Calculated properties

aqueous ligand substitution [TaO(OH)4(H2O)]⁻ + H4SiO4 → [TaO(H3SiO4)(OH)3(H2O)]⁻ + H2O, ligand, in any protonation state: silicate by PBE0-D3(BJ)/SMD//B3LYP-D4 with no outer waters (remark: not checked against measurements, and ωB97M-V/SMD's mean absolute error on binding constants is 8.1 log units) → log10 of the equilibrium constant at 25 °C 5.1